First-principles data

According to PBEsol on HSE06 geometries, a Sr substitutional on Hf next to a Ta substitutional on Hf in ordered Hf0.5Zr0.5O2 (space group Pc) (polar orthorhombic phase, Hf and Zr in alternate (001) planes, charge 0, spin 1/2, about C1 symmetry, nucleus: Ta with 7 O at 1.85 to 2.28 Å, part of the defect, 3.74 Å from the atom with the most spin) (remark: transition-metal guests' couplings missed their lab check; this charge is never the stable one; the PAW potential made test molecules' isotropic parts too large; the isotropic part lacks core polarization) has an isotropic hyperfine coupling constant of ¹⁸¹Ta of -0.74 MHz. According to PBEsol on HSE06 geometries, interstitial Ta in alpha-Al2O3 (space group R-3c) (charge 0, spin 1/2, about C1 symmetry, nucleus: Ta with 6 O at 2.16 to 2.22 Å and 2 Al at 2.31 Å, part of the defect and with the most spin) (remark: transition-metal guests' couplings missed their lab check; much of the isotropic part may be the PAW potential's error; the PAW potential made test molecules' isotropic parts too large; the orbital term is left out, and may be large; the isotropic part lacks core polarization) has an isotropic hyperfine coupling constant of ¹⁸¹Ta of -172 MHz.